Computed values

Crystal  Symmetry  Theory  Density of states within about 0.4 eV of the Fermi level [states/eV per atom]
trigonal Al3Pt2  P-3m1, no. 164  optB88-vdW  0.195